| Compound | System | Method | Remark | ¹⁷O quadrupole coupling C_Q (eQV_zz/h) [MHz] | Quadrupolar asymmetry parameter η$_{Q}$ |
|---|---|---|---|---|---|
| InGaZnO$_{4}$ in the amorphous phase | O atom (bonded to 2 Ga and 1 Zn; 3.16 Å from the defect) at an O vacancy holding two H (charge 0; as two H on metals; the missing O was bonded to 1 Ga and 2 Zn; nearest metals Zn at 1.5 Å, Zn at 2.7 Å, Zn at 2.8 Å, Zn at 3.5 Å and Ga at 3.5 Å) | DFT (r2SCAN) | such values missed their lab check; a learned potential made the glass; the structure isn't a minimum in HSE06; includes a lasting rearrangement of the glass | 4.74 | 0.71 |